{"compound": "MgF2(110)", "system": "reaction Mg* + F* + HCOOH(g) → Mg(HCOO)* + HF(g) at a top Mg atom (originally bonded to 5 F), 1.58 nm² cell", "method": "HSE06-D3(BJ)//r2SCAN+rVV10", "remark": "not checked against measurements", "reaction energy of the ligand's uptake [eV]": -0.38}
{"compound": "(100) facet of HfF4", "system": "reaction Hf(OCH3)3* + F* + Si(CH3)3(OCH3)(g) → Hf(OCH3)4* + SiF(CH3)3(g) at a top Hf atom (originally bonded to 6 F), 1.52 nm² slab cell", "method": "rev-vdW-DF2//r2SCAN+rVV10", "remark": "not checked against measurements; a state may be metastable", "reaction energy of the ligand's uptake [eV]": 0.06}
{"compound": "amorphous-phase HfO2, θ(F) = 6.7 nm⁻²", "system": "reaction Hf(CH3)3* + F* + Al(CH3)3(g) → Hf(CH3)4* + AlF(CH3)2(g) at a top Hf atom (originally bonded to 5 F and 1 O), 1.19 nm² slab cell", "method": "r2SCAN+rVV10", "remark": "not checked against measurements; a state may be metastable; one patch of a glass that a learned potential made; the surface is metastable, as it has a lower form", "reaction energy of the ligand's uptake [eV]": 1.19}
{"compound": "(100) HfF4 with one additional HfF4 unit", "system": "reaction Hf* + F* + Hhfac(g) → Hf(hfac)* + HF(g) at the added Hf atom (originally bonded to 6 F), 1.52 nm² slab cell", "method": "r2SCAN+rVV10", "remark": "not checked against measurements", "reaction energy of the ligand's uptake [eV]": -0.67}
{"compound": "(01-12) facet of InF3", "system": "reaction In(NMe2)* + F* + HNMe2(g) → In(NMe2)2* + HF(g) at a top In atom (originally bonded to 6 F), 1.17 nm² slab cell", "method": "RPBE//r2SCAN+rVV10", "remark": "not checked against measurements", "reaction energy of the ligand's uptake [eV]": 1.59}
{"compound": "fluorinated beta-Ga2O3(010), 11.6 F/nm²", "system": "reaction Ga(OCH3)* + F* + Si(CH3)3(OCH3)(g) → Ga(OCH3)2* + SiF(CH3)3(g) at a top Ga atom (originally bonded to 3 F and 2 O), 1.37 nm² slab cell", "method": "r2SCAN+rVV10", "remark": "not checked against measurements; the surface is metastable, as it has a lower form", "reaction energy of the ligand's uptake [eV]": -0.62}
{"compound": "bare wurtzite ZnO(10-10)", "system": "reaction Zn* + Htfac(g) → Zn(tfac)* + H* (on O) (tfac = trifluoroacetylacetonate) at a top Zn atom (originally bonded to 3 O), 1.34 nm² cell", "method": "ωB97M-V//r2SCAN+rVV10", "remark": "not checked against measurements", "reaction energy of the ligand's uptake [eV]": -2.60}
{"compound": "fluorinated bixbyite In2O3(111), with 3.4 F per nm²", "system": "reaction InBr2* + F* + HBr(g) → InBr3* + HF(g) at a top In atom (originally bonded to 3 O and 3 F), 1.78 nm² cell", "method": "ωB97M-V//r2SCAN+rVV10", "remark": "not checked against measurements; a state may be metastable", "reaction energy of the ligand's uptake [eV]": -0.45}